rhombohedral TiCu2Al4 (11-20) surface in R3m, slab thickness = 4.2 Å by SG4 (remark: doubtful: it includes the strain energy of another functional's geometry) -> surface energy 1.52 J/m²
monoclinic Ga2V2O7 (110) surface in C2/m, slab thickness = 9.7 Å by r²SCAN -> surface energy 0.73 J/m²
tetragonal TiNbRu2 (110) surface in P4/mmm, slab thickness = 6.5 Å by GAM (remark: doubtful: it includes the strain energy of another functional's geometry) -> surface energy 2.69 J/m²
rhombohedral LaFe2Si (11-20) surface in R-3m, slab thickness = 8.1 Å by HSE (remark: doubtful: it includes the strain energy of another functional's geometry) -> surface energy 1.23 J/m²
In2TeMoO8 in Cmmm, (010) surface, 10.4 Å film by GGA-PBEsol -> surface energy 0.38 J/m²
rhombohedral Y2BiTe (11-20) surface in R-3m, slab thickness = 4.4 Å by AM05 (remark: doubtful: it includes the strain energy of another functional's geometry) -> surface energy 0.79 J/m²
Nb2CoSi2 in C2/m, (010) surface, 3.7 Å film by r²SCAN -> surface energy 2.68 J/m²
CeRu4Sn6 in I-42m, (001) surface, 14.6 Å film by r2SCAN+SOC (remark: doubtful: it includes the strain energy of another functional's geometry) -> surface energy 1.51 J/m²